At the DFT-PBE level, GeSi3 (space group Cm) (-1% uniaxial strain along [001]) shows an a of 10.90 angstrom, a b lattice parameter of 3.919 angstrom, a lattice constant c of 12.78 angstrom, a crystallographic density D_x of 2.862 g/cm^3, an average nearest-neighbour interatomic distance of 2.374 angstrom and a shortest center-to-vertex distance in the Ge coordination polyhedron of 2.390 angstrom. According to rev-vdW-DF2, Pb2InVO6 (space group Pmm2) (+1% biaxial strain in the (001) plane) has an a of 3.823 angstrom, a b lattice parameter of 7.688 angstrom, a lattice constant c of 5.021 angstrom, a crystallographic density D_x of 7.608 g/cm^3, an average nearest-neighbour interatomic distance of 1.983 angstrom and a shortest center-to-vertex distance in the O coordination polyhedron of 1.655 angstrom. According to DFT-PBEsol, Pt2Pd2GeSi3 (space group Pm) (-1.5% uniaxial strain along [010]) has an a of 5.625 angstrom, a b lattice parameter of 3.517 angstrom, a lattice constant c of 6.067 angstrom, a crystallographic density D_x of 10.51 g/cm^3, an average nearest-neighbour interatomic distance of 2.443 angstrom and a shortest center-to-vertex distance in the Pt coordination polyhedron of 2.407 angstrom. According to DFT-PBE, Hf3Ti5N8 (space group Pmmm) has an a of 4.379 angstrom, a b lattice parameter of 4.385 angstrom, a lattice constant c of 8.771 angstrom, a crystallographic density D_x of 8.743 g/cm^3, an average nearest-neighbour interatomic distance of 2.156 angstrom and a shortest center-to-vertex distance in the Hf coordination polyhedron of 2.161 angstrom. According to rev-vdW-DF2, Mo2SeTe3 (space group P3m1) (+1.6% uniaxial strain along [0001]) has an a of 3.472 angstrom, a lattice constant c of 14.01 angstrom, a crystallographic density D_x of 7.420 g/cm^3, an average nearest-neighbour interatomic distance of 2.673 angstrom, a shortest center-to-vertex distance in the Se coordination polyhedron of 2.569 angstrom and a maximum distance from Se to its first-shell neighbors of 2.569 angstrom. At the DFT-PBE level, silica (space group Imma) (-0.8% biaxial strain in the (100) plane) shows an a of 5.320 angstrom, a b lattice parameter of 9.606 angstrom, a lattice constant c of 8.858 angstrom, a crystallographic density D_x of 1.763 g/cm^3, an average nearest-neighbour interatomic distance of 1.613 angstrom and a shortest center-to-vertex distance in the O coordination polyhedron of 1.604 angstrom. In the lab, unstrained SiO2 (phase not stated) shows a density of 2.6 g/cm³ (298 K). According to DFT-PBE, TaNb2CN2 (space group Imm2) has an a of 3.129 angstrom, a b lattice parameter of 4.406 angstrom, a lattice constant c of 9.618 angstrom, a crystallographic density D_x of 10.19 g/cm^3, an average nearest-neighbour interatomic distance of 2.176 angstrom and a shortest center-to-vertex distance in the N coordination polyhedron of 2.208 angstrom. According to DFT-r2SCAN, GaAlAs2 (space group P3m1) (+1.2% biaxial strain in the (0001) plane) has an a of 4.048 angstrom, a lattice constant c of 13.11 angstrom, a crystallographic density D_x of 4.400 g/cm^3, an average nearest-neighbour interatomic distance of 2.468 angstrom, a shortest center-to-vertex distance in the As coordination polyhedron of 2.464 angstrom and a maximum distance from As to its first-shell neighbors of 2.477 angstrom. At the DFT-PBEsol level, BiNiO3 (space group R3c) shows an a of 5.424 angstrom, a lattice constant c of 13.07 angstrom, a crystallographic density D_x of 9.444 g/cm^3, an average nearest-neighbour interatomic distance of 2.021 angstrom, a shortest center-to-vertex distance in the Bi coordination polyhedron of 2.368 angstrom and a maximum distance from Bi to its first-shell neighbors of 2.392 angstrom. At the r2SCAN+D3(BJ) level, WMo3S6Se2 (space group Cm) (at 2 GPa) shows an a of 25.01 angstrom, a b lattice parameter of 3.184 angstrom, a lattice constant c of 5.511 angstrom, a crystallographic density D_x of 6.367 g/cm^3, an average nearest-neighbour interatomic distance of 2.413 angstrom and a shortest center-to-vertex distance in the Se coordination polyhedron of 2.512 angstrom. At the DFT-PBE level, TaNbN2 (space group C2) (-1% biaxial strain in the (010) plane) shows an a of 10.67 angstrom, a b lattice parameter of 5.274 angstrom, a lattice constant c of 5.778 angstrom, a crystallographic density D_x of 11.00 g/cm^3, an average nearest-neighbour interatomic distance of 2.084 angstrom and a shortest center-to-vertex distance in the Ta coordination polyhedron of 2.040 angstrom. According to DFT-PBEsol, CuAu-ordered InGaSb2 (space group P-4m2) (+2% biaxial strain in the (001) plane) has an a of 4.552 angstrom, a lattice constant c of 6.201 angstrom, a crystallographic density D_x of 5.531 g/cm^3, an average nearest-neighbour interatomic distance of 2.726 angstrom, a shortest center-to-vertex distance in the Sb coordination polyhedron of 2.696 angstrom and a maximum distance from Sb to its first-shell neighbors of 2.815 angstrom.